Computed values

Calculations on the (100) surface of BaScAu in P4/nmm (12.0 Å film) with rev-vdW-DF2 (remark: doubtful: it includes the strain energy of another functional's geometry) yield a surface energy per unit area of 0.82 J/m2.

With vdW-DF-cx, we obtain for substitutional Cu on the Cr site in IrCr2 in Fd-3m (1 out of 16) a N(E) within ~0.4 eV of EF of 0.850 states/eV per atom.

With HISS, we obtain for a neutral Hf vacancy (site 3 of 3) in TiZr4Hf3N8 in Cm (periodic cell with 48 atoms) a N(E) within ~0.4 eV of EF of 0.238 states/eV per atom.

With PBEsol, we obtain for the NiScC2(100) surface in P4/nmm (6.7 Å thick layer) a N(E) within ~0.2 eV of EF of 0.499 states/eV per atom.